DFT results

1. TS-1 of the aqueous oxidation of the Ge–Si bond of GeH2(SiH3)–SiH3 (cluster representing SiGe) by HO2⁻, 4 further explicit waters, etchant at 1 mol/L, multistep oxidation; at this point: Si-O forms: ωB97M-V/SMD//B3LYP-D4 bond order (Wiberg) of the Ge–Si linkage to the departing fragment 0.98, IAO charge on the central Ge atom 0.04 e, partial charge on the leaving silicon from intrinsic atomic orbital analysis 0.48 e
2. first transition state in the aqueous cleavage of the Ge-Si bond of Ge(OH)-Si at a corner of a ten-atom cage cut from silicon and capped with H, as on a (111) face, with Si elsewhere (a cluster model of SiGe) by OH⁻, 3 further explicit waters, etchant at 1 mol/L, associative path; at this point: Ge-O forms: ωB97M-V/SMD//B3LYP-D4 bond order (Wiberg) of the Ge–Si linkage to the departing fragment 0.86, IAO charge on the central Ge atom 0.45 e, partial charge on the leaving silicon from intrinsic atomic orbital analysis 0.12 e, Wiberg index for the partially formed Ge-O bond 0.19
3. first intermediate in the cleavage of the Ge–Si bond of the SiGe cluster model Ge(SiH3)(OH)2-SiH3 by OH⁻ in water, 2 further explicit waters, etchant at 1 mol/L, associative path; at this point: adduct: ωB97M-V/SMD//B3LYP-D4 bond order (Wiberg) of the Ge–Si linkage to the departing fragment 0.93, IAO charge on the central Ge atom 0.88 e, partial charge on the leaving silicon from intrinsic atomic orbital analysis 0.38 e
4. TS of water-induced Ge–Si bond cleavage in GeH2(SiH3)–SiH3, a SiGe cluster model, in aqueous solution, no further explicit waters, etchant at 1 mol/L, direct path with no adduct; at this point: Ge-O forms, Ge-Si breaks and H transfer: ωB97M-V/SMD//B3LYP-D4 bond order (Wiberg) of the Ge–Si linkage to the departing fragment 0.36, IAO charge on the central Ge atom 0.50 e, partial charge on the leaving silicon from intrinsic atomic orbital analysis -0.12 e, Wiberg index for the partially formed Ge-O bond 0.42
5. the second transition state in the aqueous oxidation of the Ge-Si bond of GeH2(SiH3)-SiH3 (a cluster model of SiGe) by H2O2, 4 further explicit waters, etchant at 1 mol/L, multistep oxidation; at this point: Ge-O forms, Ge-Si breaks, O-O breaks and H transfer: ωB97M-V/SMD//B3LYP-D4 bond order (Wiberg) of the Ge–Si linkage to the departing fragment 0.64, IAO charge on the central Ge atom -0.09 e, partial charge on the leaving silicon from intrinsic atomic orbital analysis 0.74 e, Wiberg index for the partially formed Ge-O bond 0.11